HSE06+rVV10 on r2SCAN+rVV10 geometries predicts that single Re adatom on freestanding single-layer h-BN with an B-centred tetravacancy (central B and its three neighbours removed) (remark: the same calculation in r2SCAN+rVV10 missed its lab check; a second code binds it more weakly) has a binding energy (at its deepest site, against the free atom, positive if bound) of 3.65 eV.

PBE0-D3(BJ) predicts that gaseous CoCl2(py) (py: pyridine) has a Co-Cl distance (centre to ligand) of 2.152 Å, a Co-N distance (centre to ligand) of 2.043 Å, an intrinsic atomic orbital charge on the central Co of 1.20 e and a Bader charge on the central Co of 1.19 e.

HSE06-D3(BJ)//r2SCAN+rVV10 with a ωB97M-V cluster correction gives the etch step (*O)3TiF + HF(g) + H2O(g) → (*O)2TiF2···*OH + H2O(g) (HF adding across the Ti-O back bond, with H2O as the proton's relay; Ti in place of the reacting Si atom) on hydroxylated α-cristobalite SiO2(101) (4.9 OH/nm², single silanols) (computational cell spanning 1.63 nm² in the surface plane) (remark: r2SCAN+rVV10 missed its lab check on barriers; a better way to the gas may need less; a lower adsorbed state, with the proton already passed, may exist) an overall barrier (largest rise from any state to a later one, desorption included) of 0.82 eV.

transition-state theory on optB88-vdW//r2SCAN+rVV10 gives the reaction Si-H* + B2H6 → Si-B2H5* + H2 on Si(100)-(2×1), with one H on each dimer atom (1.18 nm² cell, gas at 10 Pa) (remark: r2SCAN+rVV10 missed its lab check on sticking probabilities; a lower path may exist; other bonds change too) a Arrhenius activation energy of the reaction from the adsorbed state (250 °C) of 1.44 eV, a log10 of the rate constant of the reaction from the adsorbed state in s⁻¹ (250 °C) of -1.3, a log10 of the reverse rate constant in s⁻¹ (250 °C) of 11.6 and a log10 of the reaction probability per collision (250 °C) of -14.2.

RPBE//r2SCAN+rVV10 gives the reaction aniline → NHPh* + H* (by N-H scission) on bare Mo(110) surface (cell footprint 1.12 nm²) (remark: r2SCAN+rVV10 missed its lab check on barriers) an activation barrier (from the adsorbed state) of 0.86 eV and a transition-state energy (relative to the separated reactants) of -0.42 eV.

a mean-field microkinetic model on rev-vdW-DF2 (worse than guessing on published processes) gives the thermal ALD cycle RhF6 → purge → Al(CH3)3 → purge → H2 → purge for RhAl on the Al/Rh-terminated (110) surface of RhAl (doses: 10 Pa for 2 s then 100 Pa for 10 s then 100 Pa for 10 s, with 5 s purges) (remark: this model missed its lab check; saturation is unsure, as dense layers rebuild the surface; by-products leave only because the model's crowding weakens their binding; self-limited growth, off the film's composition; the amount may depend on the film's assumed reach; the cycles swing, perhaps falsely, and their mean is taken) a net Al growth per cycle (300 °C) of 1.1 atoms/nm² and a net Rh growth per cycle (300 °C) of 2.5 atoms/nm².

ωB97M-V//ωB97X-D3(BJ) gives Si(SiH3)Cl → SiCl + SiH3 (gas phase) (remark: not checked against measurements) a bond dissociation energy at 0 K of 2.47 eV.

r2SCAN+rVV10 gives HfCl4 adsorbed on a full inhibitor layer of butylamine (bound by BuNH2 → C4H10N* + ½ H2; 6.1 per nm²), less one molecule per cell, on bare Cu(111) surface (cell footprint 1.48 nm²) (remark: the adsorbed precursor has a lower state, perhaps behind a barrier) a shortest distance from the molecule's Hf to an inhibitor's H of 3.33 Å, a height of the precursor's Hf above the undisturbed layer's top heavy atom of 1.6 Å and a net Bader charge of the adsorbed molecule of 0.00 e.

PBEsol gives a single Al adatom on hydroxylated α-Al2O3(0001), with 15.3 bridging OH per nm² (unreacted with the surface) (remark: the same calculation in r2SCAN+rVV10 missed its lab check) a binding energy against the free atom (positive if bound) of 1.31 eV.

harmonic transition-state theory on RPBE//rev-vdW-DF2 predicts that dissociation of adsorbed SiBr2Cl into SiBr2* and Cl* on Si-terminated t-WSi2(112) (tetragonal) has a log10 of the forward rate constant in s⁻¹ (200 °C) of 6.7, a log10 of the forward rate constant in s⁻¹ (300 °C) of 7.7, a log10 of the forward rate constant in s⁻¹ (400 °C) of 8.4 and a log10 of the backward rate constant in s⁻¹ (300 °C, per site at unit coverages) of 5.2.

r2SCAN+rVV10 gives the reaction O-H* + HfCp(OMe)3 → O-Hf(C5H5)(OMe)2* + MeOH (HfCp(OMe)3 = (cyclopentadienyl)trimethoxohafnium) at a full inhibitor layer of bis(dimethylamino)dimethylsilane (bound by SiMe2(NMe2)2 + H* → SiC4H12N* + C2H7N; 1.7 per nm²), less one molecule per cell, on a-HfO2 (6.7 OH/nm²) (cell footprint 1.19 nm²) (remark: one patch of a glass that a learned potential made) a Bader charge of the reacting Hf atom at the transition state of 2.54 e.

r2SCAN gives the vacancy-type Frank partial dislocation in indium phosphide (F-43m) (b = 1/3⟨111⟩, line direction ⟨110⟩, stacking fault on (111), lowest-energy core structure found, dislocation dipole array with core separation 18 Å) (remark: not checked against measurements) a shortest In-P bond (at the In core) of 2.49 Å, a longest In-P bond (at the In core) of 2.67 Å, a shortest In-In bond (at the In core) of 2.78 Å and a longest In-In bond (at the In core) of 2.81 Å.

HSE06 predicts that an O atom (bonded to 1 Zn at 1.89 Å, 1 Mg at 1.98 Å and 1 In at 2.05 Å; bonded to the added Mg; 2.1 Å into the amorphous InGaZnO4 from the interface) at Mg on Ga's site with added H (charge 0; 4.3 Å into the amorphous InGaZnO4 from the interface) in a stack of SiO2 on InGaZnO4 (both amorphous, model 2) (remark: one small model of the interface) has an intrinsic-atomic-orbital (IAO) charge of O (ground state) of -1.19 e.

LAK on r2SCAN geometries gives the nearest metal to an H on metal at interstitial H (charge -1) in InGaZnO4 (amorphous, low density, 4.75 g/cm³) (remark: such values missed their lab check; a learned potential made the glass; most sites include a lasting rearrangement of the glass; most sites probably have a lower form) a size of the quadrupole coupling C_Q of ⁶⁷Zn (mean over 7 sites where that is Zn) of 21.8 MHz, a size of the quadrupole coupling C_Q of ⁶⁷Zn (lowest of 7 sites where that is Zn) of 13.1 MHz, a size of the quadrupole coupling C_Q of ⁶⁷Zn (highest of 7 sites where that is Zn) of 53.6 MHz and a scatter (1σ) of the size of the quadrupole coupling C_Q of ⁶⁷Zn (over 7 sites where that is Zn) of 14.3 MHz.

rev-vdW-DF2 gives the band of the skeletal bend at N bonded to two C and Hf (mixed with the rock of CH3 bonded to C; antisymmetric Hf-N stretch of N bonded to two C and Hf; one mode per cell) at the reacting site after the step N-H* + Hf(NEtMe)4 → N-Hf(NEtMe)3* + HNEtMe on AlN(10-10) fully covered with Al–NH2 and N–H groups (one adsorbate per top-layer Al or N) (cell covering 0.9 square nanometres) (remark: the product may have lower forms) a harmonic wavenumber of 539 cm-1.

r2SCAN+rVV10 predicts that SiH2Cl2 adsorption on clean P4_2/mnm SnO2(110) (intact molecule, surface coverage 0.78 nm^-2) (remark: at best metastable, as a reacted form is lower in r2SCAN+rVV10) has a net Bader charge on the adsorbate of 0.13 e and a vacuum level shift on adsorption of -0.92 eV.

HSE06 predicts that wurtzite Al0.75Sc0.25N doped with Hf (18.8% of cation sites), charge-compensated by cation vacancies (6.25% of cation sites) (σ = 0, single SQS configuration, Al24Sc12Hf9N48) (remark: this method missed its lab check) has a calculated band gap (counting any defect levels) of 3.10 eV.

LAK on r2SCAN geometries predicts that an O atom (bonded to 1 In, 1 Ga and 2 Zn; 3.19 Å from the defect) at interstitial H (charge -1; as H on metal; nearest metals Zn at 1.7 Å, Zn at 1.7 Å, In at 2.8 Å, Ga at 3.0 Å and Zn at 3.4 Å) in amorphous In-Ga-Zn oxide (In:Ga:Zn = 1:1:4) (remark: such values missed their lab check; a learned potential made the glass; usually not the lowest form at this charge) has a quadrupole coupling C_Q of ¹⁷O of 3.01 MHz.

B2GP-PLYP-D3(BJ)//ωB97X-D3(BJ) predicts that gaseous AlH3(AsH3) (name: (arsine)trihydridoaluminium) (remark: not checked against measurements) has a vertical ionization energy of 10.28 eV, an adiabatic ionization energy of 9.07 eV, an adiabatic electron affinity (the anion is in loosely held pieces) of 0.50 eV and an anion vertical detachment energy (the anion is in loosely held pieces) of 2.83 eV.

PBE0-D3(BJ)//ωB97X-D3(BJ) predicts that the gas-phase dissociative ionization e⁻ + Sn(NHMe)(NEtMe) → Sn(NHMe)⁺ + NEtMe + 2 e⁻ (remark: not checked against measurements) has a thermochemical threshold energy at 0 K of 9.00 eV.

CCSD(T)//ωB97X-D3(BJ) gives gaseous SiF(OEt) (name: ethoxofluorosilicon) (remark: not checked against measurements; the ion is at best metastable) an adiabatic electron affinity of -0.05 eV and an anion vertical detachment energy of 0.33 eV.

r2SCAN predicts that H in an interstitial position in α-quartz germanium dioxide (P3_121) (global-minimum configuration found for each charge state) (remark: not checked against measurements) has a relaxation volume (charge +1, Fermi level at the valence band top) of -1.1 Å³, a relaxation volume (charge +1, Fermi level at the conduction band bottom) of 5.5 Å³, a slope of the formation energy with tensile biaxial strain in the (001) plane (charge +1, Fermi level at the valence band top) of 21 meV/%, a slope of the formation energy with tensile strain under uniaxial stress along [100] (charge +1, Fermi level at the valence band top, minimum over orientations) of -10 meV/% and a slope of the formation energy with tensile strain under uniaxial stress along [100] (charge +1, Fermi level at the valence band top, maximum over orientations) of 20 meV/%.

PBEsol on rescaled r2SCAN geometries gives a free-standing (100) slab, 1.17 nm thick, of niobium phosphide (I4_1md) (at 300 K, for charge transport in the [001] direction in a slab of 7 atomic planes) (remark: not checked against measurements; functionals differ widely on its moments; very sensitive to the Fermi level) a ballistic conductance per width of 1.49 G₀/nm, a ballistic conductance per cross-sectional area of 0.0992 ×10¹⁵ S/m², a ratio to the bulk's ballistic conductance per area of 3.70 and a ratio to the bulk's conductivity (at the same constant relaxation time) of 1.69.

scalar-relativistic Hartree-Fock predicts that an isolated pair of neutral Ga and Bi atoms (lowest electronic state found, head-on collision, by centre-of-mass energy) (remark: not checked against measurements; lacks spin-orbit coupling, which matters here) has a distance of closest approach (at 1 eV) of 2.220 Å, a distance of closest approach (at 3 eV) of 2.021 Å, a distance of closest approach (at 10 eV) of 1.736 Å, a distance of closest approach (at 30 eV) of 1.456 Å and a distance of closest approach (at 100 eV) of 1.171 Å.